DFT results

When HfNb2Sn [P4/mmm] is calculated with r2SCAN, the mean interband ε2 from 800 to 2500 nm is 39.

When Sc4Mg3In [R-3m] is calculated with r2SCAN, the mean interband ε2 from 800 to 2500 nm is 24.

We ran r2SCAN on CaNi2Al9 [P6/mmm] and found that its mean interband ε2 from 800 to 2500 nm is 34.

We ran r2SCAN on MgAu8Zn2 [C2/m] and found that its mean interband ε2 from 800 to 2500 nm is 51.

When Zr2Ru5ZnB2 [P4/mbm] is calculated with r2SCAN, the mean interband ε2 from 800 to 2500 nm is 34.

When CeCoAl [C2/m] is calculated with r2SCAN, the mean interband ε2 from 800 to 2500 nm is 30.

We ran r2SCAN on SrCa2Pd2Pt7 [R-3m] and found that its mean interband ε2 from 800 to 2500 nm is 44.

We ran r2SCAN on ZrNiRhAu [Pmmm] and found that its mean interband ε2 from 800 to 2500 nm is 18.

When NbVCo [Imma] is calculated with r2SCAN, the mean interband ε2 from 800 to 2500 nm is 53.

We ran r2SCAN on Sc2Zr2CBi2 [I4/mmm] and found that its mean interband ε2 from 800 to 2500 nm is 27.

We ran r2SCAN on CaCu4Si2 [I4/mcm] and found that its mean interband ε2 from 800 to 2500 nm is 18.

We ran r2SCAN on Pd2CuAu6 [C2/m] and found that its mean interband ε2 from 800 to 2500 nm is 26.

When LaYIn2 [P4/mmm] is calculated with r2SCAN, the mean interband ε2 from 800 to 2500 nm is 35.

We ran r2SCAN on Pd3Pt4Cu [C2/m] and found that its mean interband ε2 from 800 to 2500 nm is 71.

We ran r2SCAN on La2RuRh3As4 [P-4m2] and found that its mean interband ε2 from 800 to 2500 nm is 27.

We ran r2SCAN on ScHfRuGa [P4mm] and found that its mean interband ε2 from 800 to 2500 nm is 25.